DFT results

According to r2SCAN+D3(BJ)-ATM, the (010) surface of Nb2Se3 (P21/m) (6.9 Å film) has a surface energy σ of 1.00 J m-2.

At the DFT-PBE level, Fe6Co6PtNi (P4mm, tetragonal) shows a DOS near EF (about ±0.4 eV) of 0.850 states/eV per atom, a spin polarization P close to the Fermi level of -59.62 % and a maximum local spin moment of 2.807 μB.